Task: estimate the HSE06 result for Cs3HI2 in P-3m1.
Answer: calculated smallest valence-to-conduction band separation at the same k-point 4.18 eV, calculated band gap including spin-orbit coupling 4.04 eV and calculated minimum direct band gap with spin-orbit coupling 4.15 eV

Task: estimate the HSE06 result for BaGeO3 in P212121, No. 19.
Answer: calculated smallest valence-to-conduction band separation at the same k-point 5.55 eV and calculated band gap including spin-orbit coupling 5.49 eV

Task: estimate the HSE06 result for Cu5FeS4 in Pm, No. 6.
Answer: calculated smallest valence-to-conduction band separation at the same k-point 0.84 eV
In the lab, Cu5FeS4 (Pbca) shows a band gap of 1.0 eV.

Task: estimate the HSE06 result for Cu2F8LiLu in I422, No. 97.
Answer: calculated smallest valence-to-conduction band separation at the same k-point 5.58 eV

Task: estimate the HSE06 result for Ba3CaO9Pa2 in P-3m1, No. 164.
Answer: calculated smallest valence-to-conduction band separation at the same k-point 5.35 eV, calculated band gap including spin-orbit coupling 4.91 eV and calculated minimum direct band gap with spin-orbit coupling 4.99 eV

Task: estimate the HSE06 result for C22H16Cd2N6O8 in P-1, No. 2.
Answer: calculated smallest valence-to-conduction band separation at the same k-point 2.93 eV and calculated band gap including spin-orbit coupling 2.81 eV

Q: What does HSE06 give for C13H10ClI2N in C2/c, No. 15?
A: The calculated smallest valence-to-conduction band separation at the same k-point is 2.32 eV, the calculated band gap including spin-orbit coupling is 2.07 eV and the calculated minimum direct band gap with spin-orbit coupling is 2.12 eV.

Task: estimate the HSE06 result for As4Cd2GeSn in I-4, No. 82.
Answer: calculated smallest valence-to-conduction band separation at the same k-point 0.41 eV, calculated band gap including spin-orbit coupling 0.33 eV and calculated minimum direct band gap with spin-orbit coupling 0.33 eV

Task: estimate the GW (G₀W₀@r²SCAN) result for BaNd2O5Pd in P4/mbm, No. 127 (remark: 4f levels left out).
Answer: calculated smallest valence-to-conduction band separation at the same k-point 4.26 eV, Z factor at the valence band edge 0.75 and quasiparticle residue at the bottom of the conduction band 0.76

Q: What does HSE06 give for Li8O9Ta2 in P-1, No. 2?
A: The calculated smallest valence-to-conduction band separation at the same k-point is 5.60 eV, the calculated band gap including spin-orbit coupling is 5.57 eV and the calculated minimum direct band gap with spin-orbit coupling is 5.57 eV.

Task: estimate the HSE06 result for LiCe2Ag3S6 in C2/m.
Answer: calculated smallest valence-to-conduction band separation at the same k-point 1.27 eV, calculated band gap including spin-orbit coupling 1.18 eV and calculated minimum direct band gap with spin-orbit coupling 1.18 eV

Task: estimate the HSE06 result for Ga3LaO7Sr in Cmm2, No. 35.
Answer: calculated smallest valence-to-conduction band separation at the same k-point 5.04 eV and calculated band gap including spin-orbit coupling 5.04 eV

Task: estimate the HSE06 result for C18H8N2 in P21/c, No. 14.
Answer: calculated smallest valence-to-conduction band separation at the same k-point 2.67 eV and calculated band gap including spin-orbit coupling 2.67 eV

Q: What does r2SCAN give for BaGeSi in P213, No. 198?
A: The calculated smallest valence-to-conduction band separation at the same k-point is 0.29 eV.

Task: estimate the HSE06 result for Ag3SbSe4 in I-42m.
Answer: calculated smallest valence-to-conduction band separation at the same k-point 0.51 eV, calculated band gap including spin-orbit coupling 0.42 eV and calculated minimum direct band gap with spin-orbit coupling 0.42 eV

Task: estimate the HSE06 result for LiBiSnTe3 in P3m1.
Answer: calculated smallest valence-to-conduction band separation at the same k-point 0.81 eV, calculated band gap including spin-orbit coupling 0.08 eV and calculated minimum direct band gap with spin-orbit coupling 0.19 eV